Simulation summary

Crystal & Symmetry & System & Functional & Result \\
\hline
PbNbNO2 & I4cm & - & optB88-vdW & average volume per atom 14 Å3/atom \\
Ti$_{4}$ZrN$_{4}$ & I4/m, no. 87 & - & TM & N(E) within ~0.2 eV of E$_{F}$ 0.473 states/eV per atom \\
TiRu$_{2}$ & Cmmm, no. 65 & - & PBEsol & unit-cell parameter a 3.856 Å; lattice constant b 11.79 Å; cell parameter along the c axis 3.707 Å; mass density 9.850 g/cm^3; nearest-neighbor distance averaged over all atoms 2.626 Å \\
CsAcSSe & R3m, no. 160 & - & AM05 & calculated direct gap E$_{g}$,dir 2.756 eV \\
Rb$_{2}$ZrCl$_{4}$Br$_{2}$ & I4/m, no. 87 & - & PBEsol & average volume per atom 31 Å3/atom \\
B$_{5}$PAs$_{2}$Sb$_{2}$ & Imm2, no. 44 & - & HSE06 & average volume per atom 15 Å3/atom \\
InGaAlAs$_{3}$ & P3m1, no. 156 & under uniaxial strain of +3% in the [0001] direction, other dimensions fixed & r2SCAN+D3(BJ) & calculated direct gap E$_{g}$,dir 0.491 eV \\
CuSnPTe & R3m, no. 160 & - & PET-MAD-S 1.6 (machine-learned potential) & average volume per atom 26 Å3/atom \\
Ba$_{3}$SnO$_{4}$ & I4/mmm, no. 139 & - & optB88-vdW & formation enthalpy -2.4 eV/atom \\
Zr$_{2}$NbB$_{6}$ & P6/mmm, no. 191 & - & PBEsol & mass density 6.457 g/cm^3; nearest-neighbor distance averaged over all atoms 2.027 Å; unit-cell parameter a 5.427 Å; cell parameter along the c axis 3.430 Å; avg. NN distance at the Nb site (12 neighbors) 2.482 Å \\
ScHf2N & Cmmm & - & SOGGA11 & average volume per atom 18 Å3/atom \\
CaAgCdSi$_{2}$ & I$\bar{4}$m2, no. 119 & - & mBEEF & N(E) within ~0.2 eV of E$_{F}$ 0.179 states/eV per atom \\